Calculated properties

1. stannite-type HgCu2SiTe4, Ru_Hg defect, substitution level 1/4: r²SCAN calculated gap between filled and empty levels 0.000 eV
2. cubic Ni2Mg (Fd-3m, cubic): PBEsol lattice constant a 6.729 Å
3. tetragonal SnMg2SiAs4 (I-4, tetragonal), In_Mg defect (site 2 of 2), substitution level 1/10: PBEsol substitution energy 1.40 eV
4. tetragonal Pd2V3 (I4/mmm, tetragonal), Va_V^{0} defect (8-fold site), supercell size: 25 atoms: HSEsol density of states within about 0.4 eV of the Fermi level 0.595 states/eV per atom
5. hexagonal MnBaCO3F2 (P6_3/m, hexagonal), N_O defect, substitution level 1/18: r²SCAN+rVV10 net spin moment of the cell 29 μB, largest spin moment on one atom 4.308 μB
6. tetragonal Ga6AuCa (P4/mmm, tetragonal), Cu_Au defect, substitution level 1/4: r²SCAN+SOC density of states within about 0.4 eV of the Fermi level 0.262 states/eV per atom
7. orthorhombic BiNO4 (Aem2, orthorhombic), sheet, layer count 1: r²SCAN+D3(BJ) formation energy -0.72 eV per atom
8. trigonal CdCaCs2I6 (P-3m1, trigonal): r²SCAN+D4 volume 44.1 Å³ per atom
9. Mg2AuAg (Fm-3m), (110) surface, 13.9 Å film: r²SCAN+D3(BJ)-ATM+SOC density of states within about 0.2 eV of the Fermi level 0.309 states/eV per atom
10. r-Al2Ti, Sb_Ti defect, substitution level 1/8: MS-PBEl density of states within about 0.4 eV of the Fermi level 0.498 states/eV per atom
11. tetragonal NiCoFe3Mn (P4mm, tetragonal): PBEsol (remark: doubtful) density of states within about 0.2 eV of the Fermi level 1.154 states/eV per atom, spin polarisation near the Fermi level -3.16 %, shear modulus (Hill average) 120.4 GPa, Young's modulus (Hill average) 301.2 GPa, elastic constant C11 424.9 GPa, elastic constant C12 27.73 GPa
12. RuWO5 (Pmma): CHGNet 0.3.0 (machine-learned potential) lowest optical phonon at the zone centre (negative if imaginary) 16.53 cm⁻¹
13. PtCuAl4 (C2/m), (100) surface, 20.2 Å film: HSEsol work function 4.23 eV
14. monoclinic ordered WGe0.5Si1.5 (P2_1/m, monoclinic), (100)-oriented surface, 9.1 Å thick film: PBEsol work function 4.57 eV
15. tetragonal TaZr2Ge2 (P4/mbm, tetragonal), (100)-oriented surface, 3.5 Å thick film: PBEsol density of states within about 0.2 eV of the Fermi level 1.531 states/eV per atom
16. rhombohedral Cr2Ba3O8 (R-3m, rhombohedral), Mn_Cr defect, substitution level 1/4: r²SCAN (remark: doubtful: it includes the strain energy of another functional's geometry) substitution energy 0.78 eV
17. tetragonal PtCo2Rh (I-4m2, tetragonal): r²SCAN+rVV10 density of states within about 0.2 eV of the Fermi level 0.776 states/eV per atom, mean Fermi velocity 3.386 10⁵ m/s, spin polarisation near the Fermi level -56.23 %, largest spin moment on one atom 2.122 μB
18. WSSe (Pmma), sheet, 2 layers: TASK ionization potential 5.17 eV
19. monoclinic PuCs2O2Cl4 (C2/m, monoclinic), N_O defect, 12.5% N-doped: HSE06 (remark: doubtful) calculated widest gap near the Fermi level 2.562 eV, calculated gap between filled and empty levels 2.562 eV
20. hexagonal Ir6MoV (P-6m2, hexagonal): LDA density of states within about 0.4 eV of the Fermi level 0.559 states/eV per atom
21. monoclinic NaO2Br (P2_1/c, monoclinic), (010)-oriented surface, 11.3 Å thick film: PBEsol calculated band gap 1.82 eV
22. triclinic RuP3 (P-1, triclinic), (001)-oriented surface, 18.1 Å thick film: LDA work function 5.31 eV
23. monoclinic Pt4SSe5Te2 (Pm, monoclinic), V_Te^{0} defect (site 2 of 2), supercell size: 24 atoms: optB88-vdW density of states within about 0.4 eV of the Fermi level 0.343 states/eV per atom
24. rhombohedral Al4InP4Sb (R3m, rhombohedral), V_P^{0} defect (site 4 of 4), supercell size: 40 atoms: rev-vdW-DF2 (remark: doubtful: the moment doesn't fit the electron count, so bands are partly filled on this k-mesh) net spin moment of the cell 0.779 μB, largest spin moment on one atom 0.043 μB
25. hexagonal PtIrMg4Si2 (P-6m2, hexagonal), (11-20)-oriented surface, 10.5 Å thick film: LDA density of states within about 0.2 eV of the Fermi level 0.283 states/eV per atom
26. Hf4ZrS5Se5 (P3m1), I substituting for Se (site 4 of 5), 1 in 15: r²SCAN+rVV10 (remark: doubtful) net spin moment of the cell 0.487 μB, largest spin moment on one atom 0.073 μB
27. tetragonal Pd5Co3 (P4/mmm, tetragonal): HLE17 density of states within about 0.4 eV of the Fermi level 0.605 states/eV per atom, spin polarisation near the Fermi level -63.23 %, largest spin moment on one atom 2.086 μB
28. triclinic ordered ReS0.5Se1.5 (P-1, triclinic), sheet, 2-layer-thick film: HSE06+D3 calculated band gap 1.91 eV
29. monoclinic ordered GeS0.25Se0.75 (P2_1/m, monoclinic), sheet, layer count 1: rVV10 ionization potential 4.82 eV
30. orthorhombic W3NbSe8 (Imm2, orthorhombic), Fe_W defect (site 1 of 2), substitution level 1/6: r²SCAN+rVV10 lattice constant a 3.320 Å, lattice constant b 26.18 Å, lattice constant c 5.746 Å, mean distance from the doped site to its 6 nearest neighbours 2.451 Å, change in volume per atom -0.799 %
31. D019 AlTi3, Pd_Al defect, substitution level 1/6: PBEsol substitution energy 0.46 eV
32. Li2PtH6 (Fm-3m), Ga substituting for Pt, 1 in 8: MACE-MPA-0 (machine-learned potential) substitution energy 3.78 eV